r²SCAN gives a N substitutional on O next to an O vacancy defect in A-type lanthanum oxide (in its lowest form at each charge) (remark: not checked against measurements) a lowest principal value of the elastic dipole (positive if it expands the crystal) (charge +1, Fermi level at the valence band top) of -0.5 eV, a middle principal value of the elastic dipole (positive if it expands the crystal) (charge +1, Fermi level at the valence band top) of 1.3 eV and a highest principal value of the elastic dipole (positive if it expands the crystal) (charge +1, Fermi level at the valence band top) of 4.4 eV. HSE06-D3(BJ)//r²SCAN+rVV10 gives tetrakis(dimethylamido)zirconium adsorbed on a full inhibitor layer of acetic acid (bound by AcOH + OH* → C2H3O2* + H2O; 3.4 per nm²), less one molecule per cell, on non-crystalline SiO$_2$ with 4.1 surface OH groups per square nanometer (1.45 nm² cell) (remark: not checked against measurements; one patch of a glass that a learned potential made; the slab has a lower form) a molecular adsorption energy (negative if bound) of -0.91 eV. r²SCAN predicts that an O atom (bonded to 1 In, 2 Ga and 1 Zn; 2.61 Å from the defect) at an O vacancy holding two H (charge +2; as one H on metal and a hydroxyl; the missing O was bonded to 3 In and 1 Zn; nearest metals In at 2.1 Å, In at 2.1 Å, In at 2.6 Å, Zn at 2.7 Å and Ga at 3.2 Å) in a-InGaZnO$_4$ model prepared by cooling at 3 K/ps (remark: not checked against measurements; a learned potential made the glass; without the cell's charged background, about 0.2 eV higher per unit of positive charge; with the core hole its sign may differ) has an initial-state O 1s binding-energy shift (relative to its element's mean in the defect-free film) of 0.46 eV and an initial-state O 1s binding-energy shift (relative to the same atom without the defect) of 0.40 eV. scalar-relativistic LDA gives a two-atom system of uncharged Ga and Hf in free space (lowest electronic state found, relative to the separate atoms) (remark: not checked against measurements) an interaction energy (0.35 Å apart) of 7822.6 eV, an interaction energy (0.4 Å apart) of 5267.8 eV, an interaction energy (0.45 Å apart) of 3679.3 eV, an interaction energy (0.5 Å apart) of 2639.7 eV, an interaction energy (0.6 Å apart) of 1409.7 eV and an interaction energy (0.7 Å apart) of 767.4 eV. optB88-vdW//r²SCAN+rVV10 predicts that the reaction hexyne → C6H9* + H* (by C-H scission, with the H going to the surface's N; hexyne = 3-hexyne) on clean TiN (100) facet (1.16 nm² cell) (remark: not checked against measurements) has a reaction energy (from the separated reactants to the adsorbed products) of -0.24 eV. ωB97X-D3(BJ) gives gaseous NFCl2⁻ (doublet, in loosely held pieces, anion of: dichlorofluoroamine) a Hirshfeld charge on the N atom of -0.05 e, a Hirshfeld charge on the F atom of -0.09 e, a least positive Hirshfeld charge on one Cl atom of -0.80 e, a most positive Hirshfeld charge on one Cl atom of -0.06 e, a Hirshfeld spin population on the N atom of 0.69 and a Hirshfeld spin population on the F atom of 0.09. r²SCAN on r²SCAN+rVV10 geometries predicts that a P atom (in Cl2P; bonded to 2 Cl, and to Si of the surface) of reacted PCl3 (split into Cl2P (on Si) and Cl (on Si)) on Si(100)-(2×1) with two H atoms per dimer, one at each end (coverage 0.85 per nm²) (remark: other products may be lower) has a Bader charge of P (ground state) of 0.57 e. r²SCAN ΔSCF on r²SCAN+rVV10 geometries gives an S atom (in CH3O3S; bonded to 3 O and C) of the adsorbed product of the step OH* + MeSO3H → O3SMe* + H2O on hydroxylated monoclinic HfO$_2$ ($\bar{1}$11) facet with 2.3 terminal OH and 2.3 μ-OH groups per nm² (coverage 0.76 per nm²) (remark: its lab check passed, but had no case like this; the product may have lower forms) a core-level S 2p3/2 binding energy (from the vacuum level of the adsorbate-free surface, calibrated to one measured line) of 173.87 eV. r²SCAN ΔSCF on HSE06 geometries gives an O atom (bonded to 1 H at 0.98 Å, 1 Al at 1.94 Å and 1 Ga at 1.94 Å; bonded to the added H; 0.9 Å into the amorphous InGaZnO4 from the interface) at a Ga vacancy with added 2 H (charge -1; 2.0 Å into the amorphous InGaZnO4 from the interface) in a stack of all-amorphous Al$_2$O$_3$-on-InGaZnO$_4$ stack (remark: atoms' shifts narrowly missed their lab check; one small model of the interface; includes a wider rearrangement of the stack; a lower structure may be missing) a core-level O 1s binding-energy shift (relative to the mean line inside the amorphous InGaZnO4 without the defect) of 0.73 eV. transition-state theory on rev-vdW-DF2//r²SCAN+rVV10 (no better than guessing on published processes) predicts that the initial uptake of Mo(CO)6 after the inhibitor ethanol (100 Pa; a layer with a one-molecule gap in each cell wherever it stays) on bare Mo(110) vs. amorphous Si$_3$N$_4$ (4.3 nm⁻² NH$_2$, 4.3 nm⁻² NH) (precursor at 10 Pa) (remark: this method missed its lab check on sticking probabilities; first steps on ideal surfaces, not a film's selectivity; one patch of a glass that a learned potential made; the slab has a lower form; this approach missed its lab check on selectivity; uptake on Mo(110) is rough; uptake on Si3N4 is rough) has a log10 of the uptake rate on Mo(110) over that on Si3N4 (150 °C) of 13.2, a log10 of the uptake rate on Mo(110) over that on Si3N4 (250 °C) of 11.5 and a log10 of the uptake rate on Mo(110) over that on Si3N4 (350 °C) of 10.3. r²SCAN gives an O atom (bonded to 2 In, 1 Ga and 1 Zn; 2.71 Å from the defect) at an O vacancy (charge +2; the missing O was bonded to 2 In and 1 Ga; nearest metals In at 2.2 Å, In at 2.5 Å, Ga at 3.0 Å, Ga at 3.1 Å and In at 3.3 Å) in amorphous In-Ga-Zn oxide (In:Ga:Zn = 3:1:2) (remark: such values missed their lab check; a learned potential made the glass; includes a lasting rearrangement of the glass) a quadrupole coupling C_Q of ¹⁷O of 3.06 MHz and a field-gradient asymmetry η of 0.76. transition-state theory on r²SCAN+rVV10 gives the reaction N-H* + N-SiH3* → (N)2SiH2* + H2 (later ligand exchange; following N-H* + SiH3(NiPr2) → N-SiH3* + HNiPr2; the grafted Si is bonded to one NH of the surface) on β-Si$_3$N$_4$(0001), surface coverage 6.0 NH$_2$ nm⁻² and 6.0 NH nm⁻² (1.50 nm² cell) (remark: this method missed its lab check on barriers) a log10 of the rate constant of crossing the barrier in s⁻¹ (100 °C) of -16.5, a log10 of the rate constant of crossing the barrier in s⁻¹ (200 °C) of -10.6, a log10 of the rate constant of crossing the barrier in s⁻¹ (300 °C) of -6.8 and a log10 of the rate constant of crossing the barrier in s⁻¹ (400 °C) of -4.1. r²SCAN + spin-orbit coupling predicts that cubic AlPt$_2$Mg$_3$ [Fd$\bar{3}$m, #227] (r2SCAN structure) has a mean Fermi velocity of 5.74 ×10⁵ m/s. rev-vdW-DF2 predicts that AlH$_2$Br on W(110) (remark: this method missed its lab check; some starts fell apart, so it may be short-lived) has an adsorption energy (negative if bound) of -3.41 eV and a formation energy (against Al(s), HBr(g) and H2(g)) of -3.58 eV. r²SCAN+rVV10 gives an unsupported w-ZnO(10$\bar{1}$0) film (P6_3mc, 6 cation layers) (2×1 cell, with 1 × (O replaced by 2 F) on each face per 34 Å² cell) (remark: not checked against measurements) a mean bond length of F bound to 2 cations (at the surface) of 1.98 Å, a mean Bader charge of F bound to 2 cations (at the surface) of -0.73 e, a mean bond length of F bound to 3 cations (at the surface) of 2.05 Å, a mean Bader charge of F bound to 3 cations (at the surface) of -0.78 e, a mean bond length of O bound to 3 cations (at the surface) of 1.88 Å and a mean Bader charge of O bound to 3 cations (at the surface) of -1.22 e. r²SCAN + spin-orbit coupling + Boltzmann transport with a constant mean free path predicts that 1T-Nb$_2$CS$_2$ (r2SCAN structure) (remark: not checked against measurements; without dispersion, so weakly bound layers or chains may lie too far apart) has a transverse orbital magnetoresistance Δρ/ρ (averaged over three axes, with field times mean free path at 100 T nm) of 1.5 %, a transverse orbital magnetoresistance Δρ/ρ (averaged over three axes, with field times mean free path at 1000 T nm) of 55 %, a longitudinal orbital magnetoresistance Δρ/ρ (averaged over three axes, with field times mean free path at 100 T nm) of 1.1 % and a longitudinal orbital magnetoresistance Δρ/ρ (averaged over three axes, with field times mean free path at 1000 T nm) of 18 %. rev-vdW-DF2//r²SCAN+rVV10 gives the reaction OH* + CF3COOH → O2CCF3* + H2O (surface group's replacement) on hydroxylated m-ZrO$_2$($\bar{1}$11), OH_br density = 4.5 nm⁻² (br = bridging) (1.33 nm² cell) (remark: not checked against measurements; a barrierless path may exist; a higher saddle may lie on the way; a lower path may exist; the product isn't quite the equation's; the saddle covers only a later part of the step) an activation barrier (from the start of the path) of 0.08 eV, a transition-state energy (relative to the separated reactants) of -1.47 eV, a reverse barrier (from the adsorbed products) of 0.25 eV and an overall barrier (largest rise from any state to a later one, desorption included) of 0.87 eV. ωB97X-D3(BJ) predicts that gaseous LuBr2⁺ (singlet, cation of: lutetium dibromide) has a Hirshfeld charge on the Lu atom of 1.19 e and a Hirshfeld charge on each Br atom of -0.10 e. ωB97X-D3(BJ) predicts that gaseous Sc(NCO)3⁺ (doublet, cation of: tris(isocyanato)scandium) has a Hirshfeld charge on the Sc atom of 1.12 e, a least positive Hirshfeld charge on one isocyanato ligand of -0.18 e, a most positive Hirshfeld charge on one isocyanato ligand of 0.03 e, a Hirshfeld spin population on the Sc atom of -0.02, a lowest Hirshfeld spin population on one isocyanato ligand of 0.00 and a highest Hirshfeld spin population on one isocyanato ligand of 0.51. scalar-relativistic LDA gives a two-atom system of uncharged V and Se in free space (lowest electronic state found, relative to the separate atoms) (remark: not checked against measurements) an interaction energy (1.2 Å apart) of 41.40 eV, an interaction energy (1.3 Å apart) of 25.25 eV, an interaction energy (1.4 Å apart) of 14.16 eV, an interaction energy (1.5 Å apart) of 6.805 eV, an interaction energy (1.6 Å apart) of 1.936 eV and an interaction energy (1.8 Å apart) of -3.232 eV. optB88-vdW//rev-vdW-DF2 predicts that the reaction Co(acac)2* → Co(acac)* + acac* on Si-terminated CoSi2(111) (acac: acetylacetonate) (remark: the same calculation in rev-vdW-DF2 missed its lab check; DFT didn't follow the whole path) has an activation barrier from the adsorbed reactant of 0.65 eV and an energy of the transition state relative to the gas-phase reactant of -1.34 eV. LC-ωPBE-D3(BJ)/SMD//B3LYP-D4 with no outer waters predicts that the aqueous conversion of [In(C2H8N2)(H2O)4]³⁺ (octahedral, singlet, ligand bound by 2 amine N) to [In(C2H9N2)(OH)(H2O)4]³⁺ (octahedral, singlet, ligand bound by 1 amine N, protonated at amine N) (balanced by liquid water; ligand, in any protonation state: ethylenediamine) (remark: not checked against measurements) has a standard Gibbs energy change at 25 °C of 17.3 kJ/mol. B2GP-PLYP-D3(BJ)//ωB97X-D3(BJ) gives the reaction SiCl$_3$(NH$_2$)(g) + e⁻ → SiCl$_3$(g) + NH$_2$⁻(g) (remark: not checked against measurements) a thermochemical threshold energy at 0 K of 3.97 eV. ωB97X-D3(BJ) gives the transition state of the gas-phase ligand exchange Pt(MeCp)(CH3)3 + AlH3 → PtH(MeCp)(CH3)2 + AlH2(CH3) (singlet path, step 2 of 2) a Pt-C distance (bond that the reaction breaks) of 2.74 Å, a Pt-C Mayer bond order (bond that the reaction breaks) of 0.19, a Al-H distance (bond that the reaction breaks) of 1.84 Å, a Al-H Mayer bond order (bond that the reaction breaks) of 0.30, a Pt-H distance (bond that the reaction forms) of 1.62 Å and a Pt-H Mayer bond order (bond that the reaction forms) of 0.55.